Computed values

Al1 B2 Hf4 Te1 (P-6m2, #187) (using the Hf4AlC2Te cell parameters) was studied in PBEsol, where its density of states within about 0.2 eV of the Fermi energy equals 0.556 states/eV per atom.
Within r2SCAN+SOC, Mg1 Pd5 (Cmmm, #65) (biaxially strained by +2.4% in the (001) plane) is found to have a density of states within about 0.2 eV of the Fermi energy of 0.989 states/eV per atom, an E(ε) − E(0) of 6.688 meV per atom and an average in-plane stress (tensile positive) of 2.444 GPa.
Within HSE06, Cu1 Lu1 O2 Y1 (I4mm, #107) is found to have a density of states within about 0.2 eV of the Fermi energy of 0.162 states/eV per atom.
C3 Nb2 Ta1 W3 (P3m1, #156) was studied in HSEsol, where its density of states within about 0.2 eV of the Fermi energy equals 0.284 states/eV per atom.
tantalum trialuminide (P63/mmc, #194) was studied in LDA (remark: doubtful), where its density of states within about 0.2 eV of the Fermi energy equals 0.433 states/eV per atom.
As2 Bi1 La3 (P-3m1, #164) was studied in r2SCAN, where its density of states within about 0.2 eV of the Fermi energy equals 0.106 states/eV per atom, its VRH shear modulus G equals 37.45 GPa, its E_VRH equals 93.62 GPa, its C11 equals 107.9 GPa, its C12 equals 33.51 GPa and its C13 equals 44.78 GPa.
Cu2 Nb1 Zr1 (P4mm, #99) was studied in PBEsol, where its density of states within about 0.2 eV of the Fermi energy equals 0.469 states/eV per atom, its Fermi velocity averaged over the Fermi surface equals 4.411 10⁵ m/s, its VRH shear modulus G equals 43.24 GPa, its E_VRH equals 118.6 GPa, its C11 equals 178.9 GPa and its C12 equals 131.2 GPa.
Within r2SCAN+SOC, Lu2AsBi (R-3m) is found to have a density of states within about 0.2 eV of the Fermi energy of 0.155 states/eV per atom and a Fermi velocity averaged over the Fermi surface of 7.003 10⁵ m/s.
Mo2 Ni1 Pt3 (P-6m2, #187) was studied in PBEsol, where its density of states within about 0.2 eV of the Fermi energy equals 1.018 states/eV per atom, its VRH shear modulus G equals 79.42 GPa, its E_VRH equals 217.3 GPa, its C11 equals 363.4 GPa, its C12 equals 265.6 GPa and its C13 equals 184.2 GPa.
Within PBEsol, C3 Nb1 Ru2 W3 (P3m1, #156) is found to have a density of states within about 0.2 eV of the Fermi energy of 0.632 states/eV per atom, a VRH shear modulus G of 77.77 GPa, an E_VRH of 214.1 GPa, a C11 of 392.0 GPa, a C12 of 226.6 GPa and a C13 of 227.0 GPa.
L12 titanium trialuminide (Pm-3m, #221) ([110] axis strained by +1%, remaining dimensions unchanged) was studied in PBEsol, where its density of states within about 0.2 eV of the Fermi energy equals 0.598 states/eV per atom, its Fermi velocity averaged over the Fermi surface equals 5.162 10⁵ m/s, its E(ε) − E(0) equals 0.835 meV per atom and its uniaxial stress σ (positive in tension) equals 2.088 GPa.
BaMgCu2P2 (P-3m1) (+0.5% biaxial strain in the (11-20) plane) was studied in optB86b-vdW, where its density of states within about 0.2 eV of the Fermi energy equals 0.118 states/eV per atom.
NbMo2 (Fd-3m) was studied in PBEsol, where its density of states within about 0.2 eV of the Fermi energy equals 1.240 states/eV per atom, its VRH shear modulus G equals 40.12 GPa, its E_VRH equals 113.9 GPa, its C11 equals 274.1 GPa, its C12 equals 218.9 GPa and its C44 equals 51.50 GPa.
Within PBEsol+SOC, Ga1 Pd1 Y2 (P4/mmm, #123) is found to have a density of states within about 0.2 eV of the Fermi energy of 0.569 states/eV per atom and a Fermi velocity averaged over the Fermi surface of 4.143 10⁵ m/s.
Ni1 Sb1 Sc2 (Amm2, #38) was studied in r2SCAN, where its density of states within about 0.2 eV of the Fermi energy equals 0.511 states/eV per atom and its Fermi velocity averaged over the Fermi surface equals 3.228 10⁵ m/s.
niobium monoxide (Pm-3m, #221) (under uniaxial strain of -1% in the [111] direction) was studied in WC, where its density of states within about 0.2 eV of the Fermi energy equals 0.377 states/eV per atom, its E(ε) − E(0) equals 1.209 meV per atom and its uniaxial stress σ (positive in tension) equals -3.085 GPa.
Hf1 Ni2 Si2 (I4/mmm, #139) (pressurized to 20 GPa) was studied in r2SCAN-L, where its density of states within about 0.2 eV of the Fermi energy equals 0.517 states/eV per atom.
Within PBEsol, Ir7 Ti1 (Fm-3m, #225) (biaxially strained by -2% in the (001) plane) is found to have a density of states within about 0.2 eV of the Fermi energy of 0.605 states/eV per atom, an E(ε) − E(0) of 24.33 meV per atom and an average in-plane stress (tensile positive) of -14.26 GPa.
Within OFR2, Li1 Ta1 Ti2 (P4/mmm, #123) is found to have a density of states within about 0.2 eV of the Fermi energy of 1.204 states/eV per atom and a Fermi velocity averaged over the Fermi surface of 2.448 10⁵ m/s.
Cu1 Fe1 Ga2 Ir2 Ti2 (P-4m2, #115) was studied in HSE06, where its density of states within about 0.2 eV of the Fermi energy equals 0.286 states/eV per atom.
Within LDA (VWN), Ag1 Ge2 Ta1 (P4/nmm, #129) is found to have a density of states within about 0.2 eV of the Fermi energy of 0.341 states/eV per atom.
ScTiAl4 (F-43m) was studied in HSE06, where its density of states within about 0.2 eV of the Fermi energy equals 0.360 states/eV per atom, its VRH shear modulus G equals 90.51 GPa, its E_VRH equals 211.7 GPa, its C11 equals 237.3 GPa, its C12 equals 41.44 GPa and its C44 equals 85.88 GPa.
Within LDA, Cu2 La1 P2 Sr1 (P-3m1, #164) is found to have a density of states within about 0.2 eV of the Fermi energy of 0.359 states/eV per atom.
Cu6 In1 Sb1 (P-6m2, #187) was studied in PBEsol, where its density of states within about 0.2 eV of the Fermi energy equals 0.307 states/eV per atom.
Within r2SCAN, Ag1 Au1 Sn4 (P4/mmm, #123) is found to have a density of states within about 0.2 eV of the Fermi energy of 0.531 states/eV per atom, an intraband plasma frequency ωp (isotropic average) of 7.548 eV, a free-carrier plasma energy in the ab plane of 7.446 eV, a free-carrier plasma energy in the c direction of 7.748 eV, a direction-averaged ρλ of 9.505 10⁻¹⁶ Ω m² and an ab-plane ρ × λ of 9.598 10⁻¹⁶ Ω m².
Within optPBE-vdW, Ta2Hf2GeSi (P4mm) is found to have a density of states within about 0.2 eV of the Fermi energy of 0.656 states/eV per atom.
Within r2SCAN, CdSn2Se2Te (P3m1) (-3% biaxial strain in the (0001) plane) is found to have a density of states within about 0.2 eV of the Fermi energy of 0.053 states/eV per atom, an E(ε) − E(0) of 12.16 meV per atom and an average in-plane stress (tensile positive) of -2.379 GPa.
L12 TiNi3 (Pm-3m, #221) was studied in BEEF-vdW, where its density of states within about 0.2 eV of the Fermi energy equals 0.669 states/eV per atom, its Fermi velocity averaged over the Fermi surface equals 1.613 10⁵ m/s, its VRH shear modulus G equals 91.48 GPa, its E_VRH equals 235.2 GPa, its C11 equals 271.9 GPa and its C12 equals 138.3 GPa.
Mg6AlIn (P4/mmm) was studied in LAK, where its density of states within about 0.2 eV of the Fermi energy equals 0.400 states/eV per atom.
Within PBEsol, Cu3 In1 Y2 (P4mm, #99) is found to have a density of states within about 0.2 eV of the Fermi energy of 0.615 states/eV per atom, a VRH shear modulus G of 37.72 GPa, an E_VRH of 97.96 GPa, a C11 of 110.5 GPa, a C12 of 58.51 GPa and a C13 of 65.50 GPa.
Within MS-B86bl, Ag4 Cu4 Ge1 (I4/mmm, #139) (remark: doubtful) is found to have a density of states within about 0.2 eV of the Fermi energy of 0.257 states/eV per atom.
Within BEEF-vdW, Ni2 W1 (P6/mmm, #191) is found to have a density of states within about 0.2 eV of the Fermi energy of 0.843 states/eV per atom and a Fermi velocity averaged over the Fermi surface of 3.980 10⁵ m/s.